Calculated properties

GAM run on YCu4Ga8 [C2/m] finished: density of states within about 0.4 eV of the Fermi level = 0.284 states/eV per atom
HSE06 run on CaPt2O4 [P42/mmc], neutral point defect N_i, 28-site supercell finished: density of states within about 0.4 eV of the Fermi level = 0.225 states/eV per atom
WC run on Y2RuIn3 [P63/mmc], neutral point defect Ru_i, 36-site supercell finished: density of states within about 0.4 eV of the Fermi level = 0.610 states/eV per atom
MN15-L run on MgAuP [P3m1], neutral Mg-on-Au antisite (3-fold site), 24-atom cell finished: density of states within about 0.4 eV of the Fermi level = 0.176 states/eV per atom
PBEsol run on Zr3Ni4Si3Ge [Imm2] finished: density of states within about 0.4 eV of the Fermi level = 0.410 states/eV per atom, energy of mixing from Zr3Ni4Ge4 and Zr3Ni4Si4 in the Immm structure = -12.50 meV/atom
vdW-DF2 run on FePt4Ni3 [P4mm], neutral Fe-on-Pt antisite (next to 4 Fe, 4 Ni and 4 Pt), 32-atom cell finished: density of states within about 0.4 eV of the Fermi level = 1.151 states/eV per atom, spin polarisation near the Fermi level = -40.79 %, net spin moment of the cell = 27.25 μB, largest spin moment on one atom = 2.982 μB
HSE06 run on Zr10MnSb5 [C2], neutral point defect V_Zr (15-fold site), 32-site supercell finished: density of states within about 0.4 eV of the Fermi level = 0.592 states/eV per atom, spin polarisation near the Fermi level = -0.70 %, net spin moment of the cell = 7.212 μB, largest spin moment on one atom = 4.224 μB
HSE03 run on antiperovskite MgCo3C finished: density of states within about 0.4 eV of the Fermi level = 0.539 states/eV per atom, spin polarisation near the Fermi level = -75.67 %, largest spin moment on one atom = 1.914 μB
LDA run on Fe3Ge [Pm-3m], point defect Bi_Fe, Bi doping level: 16.7% finished: density of states within about 0.4 eV of the Fermi level = 1.042 states/eV per atom, spin polarisation near the Fermi level = -56.97 %, net spin moment of the cell = 12.26 μB, largest spin moment on one atom = 2.781 μB
r2SCAN+SOC run on TiPd14Sn [P4/mmm] finished: density of states within about 0.4 eV of the Fermi level = 0.929 states/eV per atom
PBEsol run on In4Si [P-1] finished: density of states within about 0.4 eV of the Fermi level = 0.411 states/eV per atom
v2-sregTM run on MgZr4Cu [P4/mmm], point defect Au_Mg, 1-in-4 replacement finished: density of states within about 0.4 eV of the Fermi level = 0.867 states/eV per atom